- clean (100)-oriented TiN surface, reaction toluidine → C7H8N* + H* (by N-H scission, with the H going to the surface's N; toluidine = p-toluidine), simulation cell cross-section 1.16 nm²: r2SCAN+rVV10 length of the H-N bond created by the reaction, measured in the product 1.04 Å
- amorphous Si₃N₄ bearing 4.3 fluorine atoms and 4.3 NH groups per square nanometer, reaction aniline → NHPh* + H* (by N-H scission, opening one of the surface's Si-N bonds), simulation cell cross-section 1.16 nm²: r2SCAN+rVV10 (remark: its edge-sharing tetrahedra may be unusually reactive; one patch of a glass that a learned potential made; the slab has a lower form) length of the H-N bond created by the reaction, measured in the product 1.02 Å, length of the N-Si bond created by the reaction, measured in the product 1.71 Å